DFT results

At the ωB97M-V//ωB97X-D3(BJ) level, gaseous Ta(OMe) (name: methoxotantalum) shows a weight of Ta-centered 5d orbitals in the relaxed anion's excess-electron orbital of 85 %, an excess-electron MO fraction outside the free atoms' occupied AO shells (optimized anion) of 11 % and an RMS radius of the excess-electron orbital in the relaxed anion of 1.7 Å.
At the GGA-PBEsol level, the A step (close-packed, with a square microfacet) on the N-ended (111) surface of TiN (space group Fm-3m) (unreconstructed, one layer high, from the vicinal (112) surface with terraces 6.9 Å wide, second lowest-energy edge termination in PBEsol at midway chemical potentials, whose least coordinated atom is Ti with 3 neighbours, with 1.3 fewer N atoms per period than the crystal and its terraces would have, for the N atom with 5 neighbours within 2.53 Å) shows an atomic shift from the bulk-truncated position perpendicular to the vicinal plane (positive toward the vacuum) of 0.02 Å and a mean bond-length relaxation (d − d_bulk)/d_bulk of -2.1 %.
According to r²SCAN+rVV10//rev-vdW-DF2, the surface reaction Al(C2H5)3F_ads → Al(C2H5)2F_ads + C2H5_ads on Al3Ti(110), Al termination (remark: the same calculation in rev-vdW-DF2 missed its lab check) has an Ea from the adsorbed reactant of 0.39 eV.
According to HSE06 hybrid DFT, an O vacancy holding two H in amorphous InGaZnO4 (mean over sites) (remark: a learned potential made the glass; not checked against measurements) has a reaction energy per H for filling the vacancy from H2 gas (negative = favorable), charge state 0 when empty and 0 when filled, Fermi level at the CBM of 0.18 eV and a reaction energy per H for filling the vacancy from H2 gas (negative = favorable), charge state +2 when empty and 0 when filled, Fermi level at the CBM of 0.07 eV.
At the r²SCAN+rVV10//rev-vdW-DF2 level, an adlayer of Cp on Si-terminated C54-TiSi2(111) (1.36 nm² cell) (remark: not checked against measurements; the surface itself rearranges) shows a mean formation energy per adsorbate at 0.7 per nm², against CH4(g) and H2(g) of 6.04 eV and a mean formation energy per adsorbate at 5.1 per nm², against CH4(g) and H2(g) of 6.84 eV.
According to HSE06 on r²SCAN+rVV10 geometries, HfO2 in the tetragonal P42/nmc structure with Gd replacing 6.25% of the cations, charge-balanced by vacancies on 1.56% of the O sites (clamped to the polar phase's (001) plane at +3% biaxial strain, in its own lowest orientation, one quasi-random Hf30Gd2O63 cell) (remark: not checked against measurements; the tetragonal cell is distorted, and is tetragonal only on average; 4f levels left out) has a calculated VBM–CBM gap (counting any defect levels) of 6.13 eV.
At the DLPNO-CCSD(T)/CBS//B3LYP-D4 plus ωB97M-V/SMD solvation level, hydrolytic Si–N scission by liquid H2O in a Si(NH2)(OH)2-NHSiH3 cluster representing silicon nitride (3 further explicit waters, in pure water, associative path) (remark: this method missed its lab check; the change with temperature is unreliable; ωB97M-V's Si-N barriers are far below those from measured etch rates) shows a log10 of the pseudo-first-order Eyring rate constant per bond in s⁻¹ at 80 °C in pure water of 2.3 and a log10 of the pseudo-first-order Eyring rate constant per bond in s⁻¹ at 160 °C in pure water of 2.8.
At the optB88-vdW//rev-vdW-DF2 level, the reaction CCC(C)O* → CCO* + C2* on Mo(321) (remark: the same calculation in rev-vdW-DF2 missed its lab check) shows an Ea from the adsorbed reactant of 0.28 eV.
According to PBEsol on rescaled r²SCAN geometries, a freestanding 0.76-nm-thick (111)-oriented thin film of CoSi (space group P213) (12 atomic layers, unlike faces with the top one Co-terminated and cut 0.71 Å above the next Si layer, 300 K, current along [1-21]) (remark: not checked against measurements; functionals differ widely on its moments) has a G_ball/W of 2.79 G₀/nm, a conductance per unit cross-section in the ballistic limit of 0.285 ×10¹⁵ S/m², an area-normalized ballistic conductance relative to bulk of 3.71, a ratio of electrical conductivity to that of the bulk for a common constant relaxation time of 2.34 and a G↑/(G↑ + G↓) in the ballistic limit (↑ = majority spin) of 35 %.
At the PBE0-D3(BJ)//ωB97X-D3(BJ) level, the gas-phase DI channel e⁻ + GaHCl2 → 2e⁻ + GaCl2⁺ + H (remark: not checked against measurements) shows a 0 K thermochemical limit for the reaction of 11.31 eV.
According to rev-vdW-DF2 on r²SCAN+rVV10 geometries, the reaction Si-O + H2O → Si-OH + H-O of one molecule with one Si-O bond in densified amorphous SiO2 network (at one 1.61 Å bond picked as typical, with the attacked Si bonded to 4 O, and the leaving O to 2 Si at an angle of 143° to the bond) (remark: the same calculation in r2SCAN+rVV10 missed its lab check on reaction energies; the glass is a bond-switching model) has an energy of reaction from the separated gas molecule and glass, negative when energetically favored of 1.01 eV.
At the HSE06 ΔSCF on r²SCAN+rVV10 geometries level, a C atom (in CH5GaN; bonded to 3 H and Ga) of the adsorbed product of the step N-GaMe2* + NH3 → N-GaMe(NH2)* + CH4 (earlier: GaMe3 binds at N-H and loses Me as CH4) on (0001) face of beta-Si3N4 bearing 6.0 NH2 and 6.0 NH species per square nanometre (coverage 0.67 per nm²) (remark: not checked against measurements; the product may have lower forms) shows a ΔBE(C 1s) vs. C bonded to 3 H and Ga in GaMe3(g) of -1.71 eV.
According to HSE06 hybrid DFT, wurtzite AlN with Gd on 33.3% of the cation sites (stress-free, one quasi-random Al32Gd16N48 cell, single domain) (remark: not checked against measurements) has an elastic stiffness C11 of 246 GPa, an elastic stiffness C12 of 125 GPa, an elastic stiffness C13 of 117 GPa, an elastic stiffness C33 of 235 GPa and an elastic stiffness C44 of 70 GPa.
According to r²SCAN with HSE06 band edges, Sr_Ge in zinc-blende Ge0.5Si0.5 (remark: a further charge may be stable) has a highest stable charge state of 0.00 e.
According to r2SCAN meta-GGA, H_i in AlAs (charge -1) has a hydrogen–aluminum distance for the 2 closest aluminum neighbors of 1.86 Å, a stretching force constant between hydrogen and each of its 2 nearest aluminum atoms of 1.1 eV/Å², a 3rd to 4th shortest H–Al interatomic distance of 2.64 Å, a k_stretch(H–Al) for the 3rd–4th nearest Al of -0.6 eV/Å², a nearest-neighbor H–As distance of 2.76 Å and a bond-stretching force constant k between H and its nearest As neighbor of 1.7 eV/Å².
According to r²SCAN+rVV10, HfO2:Ca (Pca2₁, 6.25% cation-site substitution, 3.12% of O sites vacant for charge balance) ((111) film at +2% biaxial strain, one quasi-random Hf30Ca2O62 cell, single domain, axis 1 the long one and 3 along the polarization as counted from fluorite) (remark: not checked against measurements) has an e33 of -1.05 C/m2, an e31 of -1.66 C/m2, an e32 of -1.65 C/m2, an e15 of -0.19 C/m2 and an e24 of 0.64 C/m2.
According to HSE06 hybrid DFT, O interstitial in amorphous In-Ga-Zn-O (In:Ga:Zn = 1:3:6) (at a site where it rests at charge 0 as a peroxide ion, with O bonded to Ga at 1.94 Å, Ga at 1.97 Å, Zn at 2.35 Å, and O bonded to Zn at 2.06 Å, Zn at 2.32 Å, Zn at 2.49 Å) (remark: a learned potential made the glass; not checked against measurements, and a related check on crystals missed; a single hole may be bound too weakly; one site in one model; a lower form of another sort isn't counted) has an effective correlation energy U of -0.89 eV.
At the r²SCAN+rVV10 level, the etch step *GaF + HF(g) → *GaF-F + H (on 1 N) (HF splitting its H-F bond; once the site has reacted with 1 HF) on bare GaN(10-10) slab (0.99 nm² cell) (remark: other bonds change too) shows a zero-point energy difference, product minus isolated reactants of 0.11 eV.
At the HSE06 hybrid DFT level, v_O–F_O in θ-Al2O3 (in the lowest form on its migration path) (remark: not checked against measurements) shows a trace of the relaxation volume tensor for q = +1, EF at the VBM of -0.6 Å³ and a V_rel (q = +1, EF = CBM) of 6.7 Å³.
At the LAK level, O vacancy (V_O) in an MIM stack of amorphous SiO2 with Pt(111) electrodes (1.5 Å from the electrode's outer plane at interface 1, at a site bonded to 2 Pt + 1 Si, 9.9×10¹³ per cm²) (remark: one site in one model; includes a wider rearrangement of the stack; run without spin; not checked against measurements) shows a ΔEf at the gate-electrode Fermi level, O2 molecules as reference of 1.44 eV, a scavenging energy for moving this site's O to an interstitial site inside the electrode (negative = favourable) of 1.99 eV and an O transfer energy from this site to the nearer interface (negative = favourable) of -0.15 eV.
At the rev-vdW-DF2 level, the reaction EtCpH* → (EtCp)* + H* on Ni/Si-terminated NiSi(111) (EtCpH: 1-ethylcyclopentadiene) (remark: this method missed its lab check) shows an Ea from the adsorbed reactant of 0.67 eV and a TS energy vs. gas-phase reactant of -1.39 eV.
According to LAK on r²SCAN geometries, an O atom (bonded to 2 In and 2 Zn at 1.94 to 2.18 Å) in In-Ga-Zn oxide (amorphous, 5:1:6 metal atomic ratio) (defect-free, quenched sample 4) (remark: such values missed their lab check; a learned potential made the glass) has a ¹⁷O quadrupolar coupling constant C_Q of 1.01 MHz.
At the r2SCAN meta-GGA level, slip by 1/6[11-2] on (111) in CdS (space group F-43m) (in the glide set) shows a magnitude of the slip vector of 2.400 Å.
According to PBEsol on HSE06 geometries, Zn_In in bixbyite In2O3 (space group Ia-3) (charge 0, spin 1/2, on the In site with 6 O at a mean 2.19 Å, about C2 symmetry, nucleus: In with 6 O at 2.17 to 2.22 Å, 4.69 Å from the atom with the most spin, mean of 2 alike) (remark: a lower, rearranged state exists; the isotropic part lacks core polarization) has a Fermi contact hyperfine parameter a of ¹¹⁵In of -9.35 MHz and an axial component of the ¹¹⁵In hyperfine tensor, (A∥ − a_iso)/2 of 0.26 MHz.
According to ωB97M-V//ωB97X-D3(BJ), the gas-phase dissociation Zr(O)H → ZrH + O (remark: not checked against measurements; a ground state's spin is unsure) has a dissociation energy at 0 K of 7.87 eV.
At the ωB97X-D3(BJ) level, gaseous ClO2⁺ (singlet, cation of: chlorine dioxide) shows a centre-to-ligand Cl–O distance of 1.393 Å and a ∠O–Cl–O of 121 °.
At the r2SCAN meta-GGA level, Re_C in C (space group Fd-3m) shows a r_min(Re–C), charge state q = +1 of 1.83 Å, a Re displacement from the ideal lattice site, charge state +1 of 0.03 Å, a r_min(Re–C), charge state q = 0 of 1.84 Å, a Re displacement from the ideal lattice site, charge state 0 of 0.02 Å, a r_min(Re–C), charge state q = -1 of 1.83 Å and a Re displacement from the ideal lattice site, charge state -1 of 0.01 Å.
At the r²SCAN+rVV10 level, cluster of 2 Ag atoms on Ta(110) (lowest flat-lying form) shows a shortest Ag-Ag bond length in the cluster of 2.95 Å, a shortest distance to a surface Ta atom of 2.76 Å, a qB(cluster) of -0.80 e, a net spin magnetization of the cluster by Hirshfeld partitioning of 0.0 μB and an adhesion energy relative to the free cluster frozen in its supported geometry (positive = bound) of 5.52 eV.
According to PBE0-D3(BJ)//ωB97X-D3(BJ), H⁻ formation from gaseous HNiPr2 by electron-induced ion-pair dissociation, leaving a rearranged NiPr2⁺ fragment (parent molecule: diisopropylamine) (remark: not checked against measurements) has a 0 K thermochemical limit for the reaction of 8.39 eV.
At the rev-vdW-DF2//r²SCAN+rVV10 level, the reaction SiMe3(NMe2) → SiMe3* + NMe2* (dissociative adsorption) on bare AlN(10-10) (0.93 nm² cell) (remark: r2SCAN+rVV10 missed its lab check on barriers) shows an activation barrier relative to the adsorbed state of 0.32 eV, a transition state energy with respect to the isolated reactants of -1.41 eV and a reverse barrier of 0.94 eV.
At the ωB97M-V//ωB97X-D3(BJ) level, the gas-phase dissociative electron attachment e⁻ + Mo(NtBu)2F2 → Mo(NtBu)F2 + NtBu⁻ (remark: not checked against measurements; the double hybrid and the other functionals disagree) shows a 0 K thermochemical limit for the reaction of 4.06 eV.
According to scalar-relativistic ωB97M-V, an isolated Mn⁰–Pb⁰ atom pair (lowest electronic state found, relative to the separate atoms) (remark: not checked against measurements; lacks spin-orbit coupling, which matters here) has a pair potential V(r) at r = 1 Å of 192.6 eV, a pair potential V(r) at r = 1.1 Å of 127.6 eV, a pair potential V(r) at r = 1.2 Å of 85.57 eV, a pair potential V(r) at r = 1.3 Å of 57.26 eV, a pair potential V(r) at r = 1.4 Å of 38.14 eV and a pair potential V(r) at r = 1.5 Å of 25.42 eV.